[MVS] monoclinic Ce3Co2Zn2 in C2/m, #12: electronic density of states near the Fermi level (within about 0.2 eV) = 1.501 states/eV per atom
[DFT (r2SCAN)] tetragonal Cu3AsTe4 in I-42m, #121, at the lattice parameters of Cu3SbTe4: electronic density of states near the Fermi level (within about 0.2 eV) = 0.384 states/eV per atom
[DFT (PBEsol)] tetragonal InSnBi in I4mm, #107: electronic density of states near the Fermi level (within about 0.2 eV) = 0.541 states/eV per atom, average electron speed at the Fermi level = 10.19 10⁵ m/s
[hybrid DFT (HSE06)] orthorhombic TaCoPtAl5 in Pmm2, #25: electronic density of states near the Fermi level (within about 0.2 eV) = 0.287 states/eV per atom, Voigt–Reuss–Hill shear modulus = 82.34 GPa, isotropic Young's modulus in the Voigt–Reuss–Hill (VRH) scheme = 210.0 GPa, Poisson's ratio (Voigt–Reuss–Hill average) = 0.275, aggregate compressional wave velocity VP = 5.684 km s⁻¹, isotropic aggregate VS = 3.166 km s⁻¹